Computed values

zirconium ditelluride (P-3m1), in the TiTe2 lattice / PBE+D3(BJ) / density of states within about 0.2 eV of the Fermi energy 0.410 states/eV per atom / Fermi velocity averaged over the Fermi surface 5.770 10⁵ m/s / ħω_p (directional average) 4.075 eV / basal-plane Drude plasma energy ħω_p 4.643 eV / ħω_p,c 2.587 eV / directionally averaged resistivity–mean free path product 19.63 10⁻¹⁶ Ω m²
Se6Sn2Ta (P-3m1), in the VSn2Se6 lattice / PBE+D3(BJ) / calculated band-gap energy 0.00 eV
O13Pb4SeV3 (R3m) / DFT-r2SCAN / highest spin magnetic moment among all atomic sites 1.000 μB
face-centered cubic yttrium / LDA (VWN) / density of states within about 0.2 eV of the Fermi energy 1.451 states/eV per atom / Fermi velocity averaged over the Fermi surface 3.760 10⁵ m/s
Al2GaN4Y (C2/m), uniaxial strain ε = -0.5% along [100] / DFT-r2SCAN / lattice parameter a 10.14 Å / unit-cell parameter b 3.057 Å / c lattice constant 5.334 Å / mass density 5.473 g/cm3 / ⟨d_NN⟩ 2.050 Å / shortest Al–neighbor distance in the first coordination shell 1.971 Å
Ba2LaO6Ta (R-3) / PW91 / calculated band-gap energy 3.61 eV
ordered Mg2Zr0.5Ti0.5O4 (C2/m), uniaxial ε_[001] = +4.5%, ε_⊥ = 0 / MACE-MPA-0+D3(BJ) (machine-learned potential) / E_strain 20.36 meV atom⁻¹ / σ (uniaxial, tension positive) 12.21 GPa
ordered Rb2K0.5Na0.5AuO (P4/mmm), -4.5% biaxial strain parallel to (001) / HSE03 (remark: doubtful: the step to a band edge, which was taken from another method's bands, may not hold here) / calculated direct gap E_g,dir 0.990 eV